DFT results

Q: What does r2SCAN give for Y3Rh7Pd2 (R-3m)?
A: The width of the photon-energy range with hyperbolic dispersion is 0.00 eV and the mean ε2 over 800–2500 nm (interband only, no Drude term) is 62.

Task: estimate the r2SCAN result for CeRh2As2 (P4/nmm).
Answer: density of states at the Fermi level 0.61 per eV per atom

Task: estimate the r2SCAN+U+rVV10 result for CsKCoCl4 (P21/m).
Answer: minimum Co–Cl interatomic distance 2.25 Å, minimum K–Cl interatomic distance 3.12 Å and minimum Cs–Cl interatomic distance 3.39 Å

Q: What does r2SCAN+U shifted to the HSE06 gap give for CoGeAsO6 (C2/c)?
A: The refractive index along the b axis at 589 nm is 2.46, the n (λ = 589 nm, E at 18° to a) is 2.50 and the index of refraction at 589 nm for light polarized 18° from the c-axis is 2.72.

Q: What does r2SCAN give for LaRh6Si3Sb (P-6m2)?
A: The minimum Rh–Si interatomic distance is 2.46 Å, the minimum Rh–Sb interatomic distance is 2.57 Å and the minimum La–Rh interatomic distance is 3.07 Å.

Q: What does r2SCAN give for TiMoAl6 (P4/mmm)?
A: The compression modulus is 134 GPa.

Task: estimate the r2SCAN result for MgHfIrIn (P4mm).
Answer: average atomic basin volume of magnesium from Bader analysis 5.9 Å^3, average atomic basin volume of hafnium from Bader analysis 14.3 Å^3, average atomic basin volume of iridium from Bader analysis 26.9 Å^3 and average atomic basin volume of indium from Bader analysis 28.2 Å^3

Task: estimate the r2SCAN+rVV10 result for C22H28Cl6O9 (R3m).
Answer: formation energy relative to the convex hull 286 meV atom⁻¹, cohesive energy 4.46 eV atom⁻¹ and volumetric mass density 1.64 g/cc

Task: estimate the r2SCAN+U result for LiPu4O12 (P-1).
Answer: E_form -2.59 eV atom⁻¹

Task: estimate the r2SCAN+rVV10 result for Cs2NaBi (Cmcm).
Answer: Cs 5p orbital occupancy per atom 6.0, band center ε_5p − E_VBM of occupied Cs states -9.68 eV, Bi 6s orbital occupancy per atom 1.8, band center ε_6s − E_VBM of occupied Bi states -9.00 eV, Bi 6p orbital occupancy per atom 4.6 and band center ε_6p − E_VBM of occupied Bi states -0.38 eV

Q: What does r2SCAN give for TaNb2B4 (Immm)?
A: The density of states at the Fermi level is 0.27 per eV per atom.

Task: estimate the r2SCAN result for Ta3MoGa2C2 (P3m1).
Answer: Ta 5d orbital occupancy per atom 3.9, normalized first moment of the occupied Ta 5d projected density of states about EF -3.76 eV, Mo 4d orbital occupancy per atom 5.2, normalized first moment of the occupied Mo 4d projected density of states about EF -3.58 eV, Ga 4s orbital occupancy per atom 1.1 and normalized first moment of the occupied Ga 4s projected density of states about EF -6.98 eV

Q: What does r2SCAN give for NaBrF6 (R-3)?
A: The minimum Br–F interatomic distance is 1.88 Å and the minimum Na–F interatomic distance is 2.30 Å.

Task: estimate the r2SCAN result for CsLiP2O6 (Fdd2).
Answer: E_form -2.47 eV atom⁻¹

Task: estimate the r2SCAN result for ThCu5Sn (Pnma).
Answer: mean Bader charge on thorium atoms 1.70 e, mean Bader charge on copper atoms -0.29 e and mean Bader charge on tin atoms -0.24 e

Task: estimate the r2SCAN result for Rb6Si10O23 (Amm2).
Answer: average atomic basin volume of rubidium from Bader analysis 27.2 Å^3, average atomic basin volume of silicon from Bader analysis 2.8 Å^3 and average atomic basin volume of oxygen from Bader analysis 18.3 Å^3

Q: What does r2SCAN give for Ti5WIr4 (P4/mmm)?
A: The imaginary part of the dielectric constant due to interband transitions at 0.5 eV is 69, the imaginary part of the dielectric constant due to interband transitions at 0.75 eV is 45, the imaginary part of the dielectric constant due to interband transitions at 1 eV is 37, the imaginary part of the dielectric constant due to interband transitions at 1.25 eV is 33, the imaginary part of the dielectric constant due to interband transitions at 1.5 eV is 27 and the imaginary part of the dielectric constant due to interband transitions at 2 eV is 22.

Q: What does r2SCAN give for Cs4Pd(PO4)2 (P-1)?
A: The m*_DOS (electrons) is 14 m₀, the Nc at 300 K is 1.3e+21 cm⁻³, the energy offset of the second conduction band from the first is 1.72 eV, the mdh* is 20 m₀, the effective density of states in the valence band at 300 K is 2.2e+21 cm⁻³ and the energy spacing of the two uppermost valence bands is 0.14 eV.

Task: estimate the r2SCAN result for Pd8P (I4/mmm).
Answer: ħω_p (intraband, unscreened) 4.77 eV, lowest principal unscreened plasma frequency 4.64 eV, negative of the ratio of the real to the imaginary part of the permittivity at 633 nm 0.74, solar-weighted absorptance of an optically thick sample 28 %, luminous transmittance of a 10 nm thick film 22 % and width of the photon-energy range with hyperbolic dispersion 0.00 eV

Task: estimate the r2SCAN result for FeSeS (P2/m).
Answer: 46 component of the elastic stiffness tensor in Voigt notation -1.2 GPa

Task: estimate the r2SCAN result for CaScIr (P4/nmm).
Answer: DOS at the Fermi level (SOC included) 0.23 per eV per atom and cohesive energy including spin-orbit coupling 4.83 eV atom⁻¹

Q: What does r2SCAN give for K3Ba2AmO6 (C2/m)?
A: The net magnetization is 0.33 μB per atom.

Q: What does r2SCAN give for Zr6C5 (C2/m)?
A: The ħω_p (intraband, unscreened) is 3.53 eV, the lowest principal unscreened plasma frequency is 3.20 eV, the lowest plasmon excitation energy is 19.64 eV, the solar-weighted absorptance of an optically thick sample is 54 %, the luminous transmittance of a 10 nm thick film is 29 % and the width of the photon-energy range with hyperbolic dispersion is 0.00 eV.

Task: estimate the r2SCAN+rVV10 result for Sr8AgN2 (C2/m).
Answer: E_form -0.30 eV atom⁻¹